DFT results

Ba<sub>2</sub>HFCl<sub>2</sub> [P-4m2] was studied in SevenNet-l3i5+D3(BJ) (machine-learned potential), where its cell volume per atom equals 23.4 A^3/atom.